Calculated properties

crystal	space group	theory	V/N [Å^3/atom]
monoclinic GaAlBAs2P	C2	DFT-HSE06	18.7